Computed values

Q: What does PBEsol give for orthorhombic RbKInF5 (Pmmm, #47)?
A: The lowest zone-center optical phonon frequency (negative if imaginary) is -56.30 cm⁻¹, the direction-averaged optical dielectric constant is 1.981 and the orientationally averaged refractive index in the long-wavelength limit is 1.408.

Task: estimate the vdW-DF3-opt2 result for rhombohedral TlLaSTe (R3m, #160).
Answer: volume 32.7 A^3/atom

Q: What does rSCAN give for YAgS2 (P3m1)?
A: The calculated minimum direct band gap is 2.673 eV.

Task: estimate the HSEsol result for orthorhombic ZrMoNiSi3 (Amm2, #38).
Answer: lowest zone-center optical phonon frequency (negative if imaginary) 149.0 cm⁻¹

Q: What does r2SCAN+D3(BJ) give for trigonal Ag2Ga2S3Te (P3m1, #156) (using the In2Ga2S3Te cell parameters)?
A: The mean density of states in a window of roughly ±0.2 eV centred on EF is 0.393 states/eV per atom.

Q: What does HSE06+D3(BJ) give for rhombohedral ThOHI (R-3m, #166) (remark: without LO-TO splitting)?
A: The highest phonon wavenumber at q = 0 (without LO–TO splitting) is 1294 cm⁻¹.

Q: What does PBEsol give for tetragonal CdGaSn2 (P4/mmm, #123)?
A: The ρ0λ along c is 9.987 10⁻¹⁶ Ω m², the Poisson's ratio from the Hill-averaged bulk and shear moduli is 0.467, the vL (polycrystal) is 2.853 km/s, the S-wave velocity of the polycrystalline material is 0.706 km/s and the Debye temperature ΘD from the average sound velocity is 84.15 K.

Task: estimate the GFN1-xTB (tight binding) result for rhombohedral Pb3Bi2Te6 (R-3m, #166).
Answer: elastic tensor component C44 35.65 GPa and Poisson's ratio from the Hill-averaged bulk and shear moduli 0.367

Task: estimate the PBEsol result for tetragonal CaTiCu2Ge (I-4m2, #119) (using the CaTiIr2Ge cell parameters).
Answer: ρ0λ along c 88.45 10⁻¹⁶ Ω m²

Q: What does PBEsol give for rhombohedral CsRhF6 (R-3, #148)?
A: The formation energy per atom is -1.90 eV atom⁻¹.

Q: What does PBEsol give for orthorhombic Au4PdSn3 (Pmm2, #25)?
A: The calculated bandgap is 0.00 eV.

Q: What does r2SCAN give for monoclinic cadmium metastannate (P2_1/m, #11) (-2.25% uniaxial deformation along [010])?
A: The lowest zone-center optical phonon frequency (negative if imaginary) is 55.02 cm⁻¹, the direction-averaged optical dielectric constant is 3.974 and the orientationally averaged refractive index in the long-wavelength limit is 1.993.